W replacing Ni at the (110) twin boundary in NiSi with the MnP structure, solute at the Ni site with the most free volume, 1 atom per 0.68 nm²
functional: DFT (r2SCAN)
remark: not checked against measurements
solute segregation energy, referenced to a substitutional site in bulk NiSi (negative values favour segregation): -0.34 eV